First-principles data

When a bilayer of α-In2Se3-type Al2Se3 (fourfold side up) on α-In2Se3-type Al2Se3 (fourfold side down) sliding from AbBcA BcAaB to AbBcA CaBbC stacking (atomic planes listed from the bottom, A/B/C for anions and a/b/c for cations) is calculated with optB86b-vdW (remark: not checked against measurements; sensitive to the choice of valence shells; a change to the β form may be easier than sliding), the sliding barrier (out of AbBcA BcAaB stacking) is 20.64 meV per unit cell, the sliding barrier per area (out of AbBcA BcAaB stacking) is 1.685 meV/Å² and the sliding barrier (out of AbBcA CaBbC stacking) is 10.55 meV per unit cell.

When a bilayer of GaSe-type GaInS2 (S-Ga-In-S from the bottom) sliding from AbbA BccB to AbbA CaaC stacking (atomic planes listed from the bottom, A/B/C for anions and a/b/c for cations) is calculated with r2SCAN+rVV10 (remark: not checked against measurements), the sliding barrier (out of AbbA CaaC stacking) is 13.90 meV per unit cell.

When R-stacked bilayer MoS₂ sliding from the AbA BcB to the AbA CaC configuration (under a normal load of 2 GPa, stacking sequence read from the bottom, uppercase = anion) is calculated with rev-vdW-DF2 (remark: not checked against measurements; this method probably binds layers somewhat too strongly), the sliding activation barrier E_a is 28.26 meV per unit cell and the interlayer sliding barrier per unit area is 3.262 meV/Å².

We ran rev-vdW-DF2 on a 0°-aligned BN bilayer undergoing interlayer slip from Ab-Bc to Ab-Ca stacking (under a normal load of 8 GPa, stacking sequence read from the bottom, uppercase = anion) (remark: not checked against measurements; this method probably binds layers somewhat too strongly) and found that its sliding activation barrier E_a is 13.35 meV per unit cell and its interlayer sliding barrier per unit area is 2.450 meV/Å².

We ran r2SCAN+rVV10 on an antiparallel bilayer of H-WTe2 on PtS2 sliding from AbC AcA to AbC BaB stacking (sites lettered from the bottom, anions in capitals, strained to a common lattice) (remark: not checked against measurements) and found that its sliding barrier (out of AbC AcA stacking) is 31.39 meV per unit cell, its sliding barrier per area (out of AbC AcA stacking) is 2.903 meV/Å², its ΔE_slide out of the AbC BaB stacking configuration is 12.80 meV per unit cell and its peak interlayer shear stress (out of AbC AcA stacking) is 664 MPa.

We ran r2SCAN+rVV10 on 1L MgCl₂ sliding on 1L PtSe₂ in parallel orientation from AbC-AbC to AbC-BcA stacking (stacking written from the bottom layer up, anion sites capitalized, lattice mismatch fully accommodated by strain) (remark: not checked against measurements) and found that its barrier for layer sliding away from the AbC BcA registry is 13.64 meV per unit cell, its sliding barrier per area (out of AbC BcA stacking) is 1.175 meV/Å², its sliding energy barrier from AbC AbC stacking is 9.87 meV per unit cell and its peak interlayer shear stress (out of AbC BcA stacking) is 264 MPa.